At the ωB97M-V/SMD//B3LYP-D4 with no outer waters level, the aqueous [Ti(C6H6O7)(OH)(H2O)2]⁺ ion (distorted octahedral, singlet, ligand bound by 1 alcohol O and 2 carboxyl O, protonated at carboxyl O ×2; ligand, in any protonation state: citrate) shows a HOMO energy of -10.434 eV, a LUMO energy (may be a diffuse state) of -0.360 eV, a continuum solvation energy of -407.3 kJ/mol and a dipole moment (about the center of mass) of 21.07 D. At the ωB97M-V/SMD//B3LYP-D4 with no outer waters level, [CeF3(H2O)4] (solvent: water) (distorted pentagonal bipyramidal, doublet) shows a HOMO energy of -8.020 eV, a LUMO energy (may be a diffuse state) of 0.379 eV, a continuum solvation energy of -265.6 kJ/mol and a dipole moment of 18.84 D. At the ωB97M-V/SMD//B3LYP-D4 with no outer waters level, Hg(C3H2O4)2(H2O)²⁻ (aq) (distorted seesaw, singlet, ligand bound by 3 carboxyl O; ligand, in any protonation state: malonate) shows a HOMO energy of -9.653 eV, a LUMO energy (may be a diffuse state) of 0.333 eV, a continuum solvation energy of -704.1 kJ/mol and a dipole moment (about the center of mass) of 7.95 D. According to ωB97M-V/SMD//B3LYP-D4 with no outer waters, aqueous [Sn(C3H2O4)(OH)]⁻ (distorted trigonal pyramidal, singlet, ligand bound by 2 carboxyl O; ligand, in any protonation state: malonate) has a HOMO energy of -9.165 eV, a LUMO energy (may be a diffuse state) of 0.847 eV, a continuum solvation energy of -262.7 kJ/mol and a dipole moment (about the center of mass) of 11.85 D. According to ωB97M-V/SMD//B3LYP-D4 with no outer waters, [Hf(C2H4NO2)(C2H5NO2)(OH)(H2O)3]2+ (solvent: water) (pentagonal bipyramidal, singlet, ligand bound by 1 amine N and 2 carboxyl O, protonated at amine N; ligand, in any protonation state: glycinate) has a HOMO energy of -10.527 eV, a LUMO energy (may be a diffuse state) of 0.457 eV, a continuum solvation energy of -984.9 kJ/mol and a dipole moment (about the center of mass) of 28.58 D. At the ωB97M-V/SMD//B3LYP-D4 with no outer waters level, the Fe(C6H4O2)3³⁻ ion in water solution (octahedral, sextet, ligand bound by 6 phenolic O; ligand, in any protonation state: catecholate) shows a HOMO energy of -6.777 eV, a LUMO energy (may be a diffuse state) of 0.576 eV, a continuum solvation energy of -1427.8 kJ/mol and a dipole moment (about the center of mass) of 0.10 D. At the ωB97M-V/SMD//B3LYP-D4 with no outer waters level, [Ag(C2H2N3)2]⁻ dissolved in water (linear, singlet, ligand bound by 2 ring N; ligand, in any protonation state: 1,2,4-triazole) shows a HOMO energy of -9.190 eV, a LUMO energy (may be a diffuse state) of 1.117 eV, a continuum solvation energy of -216.7 kJ/mol and a dipole moment (about the center of mass) of 1.95 D. According to ωB97M-V/SMD//B3LYP-D4 with no outer waters, aqueous [Ce(C2H4NO2)3(H2O)3] (tricapped trigonal prismatic, doublet, ligand bound by 3 amine N and 3 carboxyl O; ligand, in any protonation state: glycinate) has a HOMO energy of -8.267 eV, a LUMO energy (may be a diffuse state) of 0.473 eV, a continuum solvation energy of -321.8 kJ/mol and a dipole moment of 11.32 D. At the ωB97M-V/SMD//B3LYP-D4 with no outer waters level, [Hg(C2O4)(OH)(H2O)]⁻ dissolved in water (distorted seesaw, singlet, ligand bound by 2 carboxyl O; ligand, in any protonation state: oxalate) shows a HOMO energy of -9.584 eV, a LUMO energy (may be a diffuse state) of 0.285 eV, a continuum solvation energy of -332.2 kJ/mol and a dipole moment (about the center of mass) of 18.36 D. At the ωB97M-V/SMD//B3LYP-D4 with no outer waters level, aqueous [Y(C2O4)(OH)(H2O)5] (dodecahedral, singlet, ligand bound by 2 carboxyl O; ligand, in any protonation state: oxalate) shows a HOMO energy of -9.652 eV, a LUMO energy (may be a diffuse state) of 0.519 eV, a continuum solvation energy of -344.8 kJ/mol and a dipole moment of 26.08 D. According to ωB97M-V/SMD//B3LYP-D4 with no outer waters, aqueous [Ga(C3H2O4)3]³⁻ (octahedral, singlet, ligand bound by 6 carboxyl O; ligand, in any protonation state: malonate) has a HOMO energy of -9.764 eV, a LUMO energy (may be a diffuse state) of 0.882 eV, a continuum solvation energy of -1391.5 kJ/mol and a dipole moment (about the center of mass) of 4.54 D. According to ωB97M-V/SMD//B3LYP-D4 with no outer waters, aqueous [Cu(C10H13N2O8)(H2O)]²⁻ (distorted tetrahedral, singlet, ligand bound by 1 amine N and 2 carboxyl O, protonated at amine N; ligand, in any protonation state: ethylenediaminetetraacetate) has a HOMO energy of -7.869 eV, a LUMO energy (may be a diffuse state) of 0.878 eV, a continuum solvation energy of -767.5 kJ/mol and a dipole moment (about the center of mass) of 16.11 D. At the ωB97M-V/SMD//B3LYP-D4 with no outer waters level, aqueous [Bi(C3H4N2)2(H2O)6]³⁺ (distorted dodecahedral, singlet, ligand bound by 2 ring N, protonated at ring N ×2; ligand, in any protonation state: pyrazole) shows a HOMO energy of -10.084 eV, a LUMO energy (may be a diffuse state) of 0.282 eV, a continuum solvation energy of -1619.8 kJ/mol and a dipole moment (about the center of mass) of 13.60 D. At the ωB97M-V/SMD//B3LYP-D4 with no outer waters level, the aqueous [GeF(H2O)2]⁺ ion (trigonal pyramidal, S = 0) shows a HOMO energy of -10.818 eV, a LUMO energy (may be a diffuse state) of 0.732 eV, a continuum solvation energy of -349.7 kJ/mol and a dipole moment (about the center of mass) of 9.63 D. At the ωB97M-V/SMD//B3LYP-D4 with no outer waters level, aqueous [WO2(C2HO4)(C2O4)(H2O)]⁻ (distorted octahedral, singlet, ligand bound by 3 carboxyl O, protonated at carboxyl O; ligand, in any protonation state: oxalate) shows a HOMO energy of -10.355 eV, a LUMO energy (may be a diffuse state) of -0.151 eV, a continuum solvation energy of -254.3 kJ/mol and a dipole moment (about the center of mass) of 11.20 D. According to ωB97M-V/SMD//B3LYP-D4 with no outer waters, [Sn(NH2OH)2(H2O)2]2+ (solvent: water) (distorted seesaw, singlet, ligand bound by 2 O on N, protonated at amine N ×2; ligand, in any protonation state: hydroxylamine) has a HOMO energy of -9.987 eV, a LUMO energy (may be a diffuse state) of 0.457 eV, a continuum solvation energy of -869.4 kJ/mol and a dipole moment (about the center of mass) of 9.47 D. According to ωB97M-V/SMD//B3LYP-D4 with no outer waters, aqueous [Ca(C2H7O7P2)(H2O)5]⁺ (distorted pentagonal bipyramidal, singlet, ligand bound by 2 phosphoryl O, protonated at alcohol O and phosphoryl O ×3; ligand, in any protonation state: 1-hydroxyethane-1,1-diphosphonate) has a HOMO energy of -9.961 eV, a LUMO energy (may be a diffuse state) of 0.432 eV, a continuum solvation energy of -356.8 kJ/mol and a dipole moment (about the center of mass) of 16.42 D. According to ωB97M-V/SMD//B3LYP-D4 with no outer waters, [Ba(C6H4O2)(OH)(H2O)6]⁻ dissolved in water (distorted capped square antiprismatic, singlet, ligand bound by 2 phenolic O; ligand, in any protonation state: catecholate) has a HOMO energy of -7.005 eV, a LUMO energy (may be a diffuse state) of 0.407 eV, a continuum solvation energy of -385.8 kJ/mol and a dipole moment (about the center of mass) of 18.38 D. According to ωB97M-V/SMD//B3LYP-D4 with no outer waters, aqueous [Ce(C4H4O4)(H2O)8]⁺ (capped square antiprismatic, doublet, ligand bound by 1 carboxyl O; ligand, in any protonation state: succinate) has a HOMO energy of -8.936 eV, a LUMO energy (may be a diffuse state) of 0.343 eV, a continuum solvation energy of -481.0 kJ/mol and a dipole moment (about the center of mass) of 19.17 D.